DFT results

Cd<sub>2</sub>ZnS<sub>2</sub>Te (Imm2, No. 44) by SG4 (remark: doubtful) → hole mass (harmonic mean over directions) 0.198 m_e
potassium lithium arsenide KLi<sub>2</sub>As (R-3m, No. 166) by r2SCAN → hole mass (harmonic mean over directions) 0.401 m_e
ZrNbO<sub>4</sub>F (C2/m, No. 12) by r2SCAN (remark: doubtful) → hole mass (harmonic mean over directions) 3.386 m_e
RbCdSbBr2Cl4 (C2) by optPBE-vdW (remark: doubtful) → hole mass (harmonic mean over directions) 3.136 m_e
gold indium telluride AuInTe<sub>2</sub> (I-42m, No. 121) by r2SCAN → hole mass (harmonic mean over directions) 0.436 m_e
Sr<sub>6</sub>Si<sub>2</sub>SO (C2/m, No. 12) by vdW-DF → hole mass (harmonic mean over directions) 0.226 m_e
magnesium tin bromide MgSnBr<sub>6</sub> (R-3, No. 148) by PBEsol (remark: doubtful: it relaxed to a cell whose proportions differ from the given one's by over 8%) → hole mass (harmonic mean over directions) 0.580 m_e
magnesium aluminum telluride MgAl<sub>2</sub>Te<sub>4</sub> (C2, No. 5) by HSE06 → hole mass (harmonic mean over directions) 0.407 m_e
K2HOCl (P21/m) by r2SCAN (remark: doubtful) → hole mass (harmonic mean over directions) 3.665 m_e
Hf5SSe8Te (Cm) by r2SCAN+D3(BJ) → hole mass (harmonic mean over directions) 0.284 m_e
GaAlIn3BP6 (Cm, no. 8) by AK13 → hole mass (harmonic mean over directions) 0.381 m_e
zirconium molybdenum oxide ZrMoO<sub>5</sub> (C2/c, No. 15) by r2SCAN+D3(BJ) (remark: doubtful) → hole mass (harmonic mean over directions) 0.623 m_e
Br4Cl2H2K7Rb (Cm, monoclinic) by PBEsol (remark: doubtful: two programs disagree under PBEsol) → hole mass (harmonic mean over directions) 4.459 m_e
Bi<sub>3</sub>Sb<sub>3</sub>S<sub>2</sub>Te<sub>7</sub> (P1, No. 1) by r2SCAN+D4 → hole mass (harmonic mean over directions) 0.403 m_e
francium nickel hydride Fr<sub>2</sub>NiH<sub>4</sub> (I4/mmm, No. 139) by HSE06 (remark: doubtful) → hole mass (harmonic mean over directions) 8.020 m_e
lithium magnesium zirconium sulfide Li<sub>2</sub>MgZrS<sub>4</sub> (P2/m, No. 10) by TASK → hole mass (harmonic mean over directions) 0.744 m_e
Sr<sub>2</sub>CaBN<sub>3</sub> (P4/mmm, No. 123) by LDA (remark: doubtful) → hole mass (harmonic mean over directions) 0.612 m_e
strontium calcium mercury phosphide SrCaHgP<sub>2</sub> (Cmc2<sub>1</sub>, No. 36) by PBEsol → hole mass (harmonic mean over directions) 0.210 m_e, shear modulus (Hill average) 32.49 GPa, Young's modulus (Hill average) 80.61 GPa, Poisson's ratio (Hill average) 0.240, longitudinal speed of sound in a polycrystal 4.195 km/s
Zr<sub>4</sub>SeS<sub>7</sub> (R3m, No. 160) by LDA (remark: doubtful: the gap is so narrow that the bands may be inverted) → hole mass (harmonic mean over directions) 0.450 m_e
magnesium molybdenum oxide MgMoO<sub>4</sub> (C2/c, No. 15) by r2SCAN+D3(BJ)-ATM (remark: doubtful) → hole mass (harmonic mean over directions) 1.452 m_e
Ga<sub>2</sub>SeS (Pm, No. 6) by LDA → hole mass (harmonic mean over directions) 0.304 m_e
Ba<sub>2</sub>SrZr<sub>2</sub>PbO<sub>9</sub> (P-3m1, No. 164) by r2SCAN (remark: doubtful) → hole mass (harmonic mean over directions) 1.267 m_e
zinc hafnium nitride ZnHfN<sub>2</sub> (I-42d, No. 122) by HSE06 (remark: doubtful) → hole mass (harmonic mean over directions) 1.043 m_e
rubidium scandium telluride RbScTe<sub>2</sub> (R-3m, No. 166) by PBEsol → hole mass (harmonic mean over directions) 0.270 m_e, shear modulus (Hill average) 19.25 GPa, Young's modulus (Hill average) 48.27 GPa, elastic constant C11 58.96 GPa, elastic constant C12 17.07 GPa
Mg2Hg4MnZnTe8 (I-42m) by r2SCAN → hole mass (harmonic mean over directions) 0.159 m_e, largest spin moment on one atom 4.513 μB, energy of mixing from MgHg2ZnTe4 and MgHg2MnTe4 in the P-4m2 structure -1.595 meV/atom
silver mercury aluminum sulfide AgHg<sub>2</sub>AlS<sub>4</sub> (I-42m, No. 121) by r2SCAN (remark: doubtful) → hole mass (harmonic mean over directions) 1.119 m_e
strontium calcium copper antimonide SrCa<sub>3</sub>Cu<sub>2</sub>Sb<sub>2</sub> (P-4m2, No. 115) by r2SCAN (remark: doubtful: the gap is so narrow that the bands may be inverted) → hole mass (harmonic mean over directions) 0.051 m_e
Ag2HgSI2 (Cmc21) by HSE06 → hole mass (harmonic mean over directions) 2.156 m_e
Pd2GeO6 (C2/m), sheet, 2 layers by HSE06+D3(BJ) (remark: doubtful) → hole mass (harmonic mean over directions) 2.787 m_e
ScAl3As4S16 (I-4) by PBEsol (remark: doubtful) → hole mass (harmonic mean over directions) 1.502 m_e
SrTeO4 (P2/c) by BEEF-vdW → hole mass (harmonic mean over directions) 2.776 m_e, shear modulus (Hill average) 28.61 GPa, Young's modulus (Hill average) 76.59 GPa, Poisson's ratio (Hill average) 0.338, longitudinal speed of sound in a polycrystal 4.820 km/s
Li<sub>9</sub>SbAs<sub>2</sub> (Immm, No. 71) by PBEsol+D3(BJ) → hole mass (harmonic mean over directions) 0.314 m_e, energy of mixing from Li3Sb and Li3As in the Fm-3m structure 7.989 meV/atom